the reaction AlH2(Me-amd)* → AlH2* + Me-amd* on Ru(0001) (Me-amd: N,N'-dimethylacetamidinate) was studied in r2SCAN+rVV10//rev-vdW-DF2 (remark: this method puts whole depositions too far uphill), where its reaction energy (each species adsorbed separately) equals 0.30 eV.
Within rev-vdW-DF2, the surface reaction RhI$_3$_ads → RhI$_2$_ads + I_ads on single-crystal Rh(111) (remark: this method puts whole depositions too far uphill) is found to have a reaction energy (each species adsorbed separately) of -0.03 eV.